Calculated properties

trigonal Al2NP (P3m1), Se dopant on a P site (SeP) (site 2 of 2), 1 of 8 replaced / N12 (remark: doubtful) / total spin moment per cell 0.122 μ_B / maximum local spin moment 0.006 μ_B
hexagonal CoFe3Ta2 (P6_3/mmc), (10-10) surface plane, 4.1 Å thin film / DFT-r2SCAN / ⟨dNN⟩ 2.484 Å / film thickness (nucleus to nucleus) 2.933 Å / shortest interatomic contact 2.360 Å
HfZr2Ag (P4/mmm) / DFT-PBEsol / V/N 20.6 Å^3/atom
tetragonal PtCoFe (I4mm), (100) surface plane, 6.7 Å thin film / DFT-HSE06 / net magnetization 1.92 Bohr magnetons per atom